{"compound": "Pt₃Te₄Se₂", "space_group": "#146", "method": "SCAN+rVV10", "density of states within about 0.4 eV of the Fermi level [states/eV per atom]": 0.328}